CsSrCaO6I [R3]
functional: r2SCAN meta-GGA
remark: doubtful: two programs disagree under PBEsol
mean distance to the nearest neighbour: 2.076 Å

Cd5Se6Zn [P1], Au_Cd (site 1 of 5), substitution level 1/10
functional: HSE06 hybrid DFT
remark: doubtful: it includes the strain energy of another functional's geometry
substitution energy: 2.6 eV

Ag12AuCu [Cmmm]
functional: BEEF-vdW
remark: doubtful: it includes the strain energy of another functional's geometry
energy of mixing from Ag6Cu and Ag6Au in the I4/mmm structure: -0.312 meV/atom

Mg2Zn3S4Te [R3m], (11-20) surface, 3.9 Å film
functional: HSE12+SOC
electron affinity: 2.9 eV